{"formula": "In₂B₂NAs₃", "sg": "Amm2, No. 38", "case": "external pressure of 9 GPa", "xc": "DFT-PBEsol", "volume per atom [A^3/atom]": 15.6}
{"formula": "Fe₃Se₃S", "sg": "R3̄m, No. 166", "xc": "PBEsol+SOC", "DOS within ~0.4 eV of EF [states/eV per atom]": 1.428, "maximum local spin moment [μ_B]": 2.555, "maximum on-site orbital magnetic moment (absolute value) [μ_B]": 0.156}